DFT results

formula	symmetry	functional	remark	energy of formation [eV/atom]
Hf₂ZrNbN₄	P6̄m2	HSE06 hybrid DFT	-	-1.60
MgPd3Ag2	P-3m1	GAM	-	-0.30
stannite copper cadmium tin sulfide	-	DFT-LDA	-	-0.52
V₄N	Cmmm	DFT-LDA	doubtful: it includes the strain energy of another functional's geometry	-0.69
LaPdZnGa₂	I4̄m2	r2SCAN meta-GGA	-	-0.71
CsRb₂Au₃Sb₂	R3̄m	DFT-LDA	-	-0.42
Na₂BaSiTe₄	I4̄2m	SCAN	-	-0.98
Cu₃AsTe₂Se₂	C2	r2SCAN+D3(BJ)-ATM	-	-0.11
SrTlGaP₂	C2/m	r2SCAN meta-GGA	-	-0.64
MgNi₂Al	P4/mmm	DFT (PBEsol)	-	-0.42
Zr₆GaSi	P6̄m2	r2SCAN meta-GGA	-	-0.36
RbNa₂CuO₂	I4/mmm	WC	-	-1.18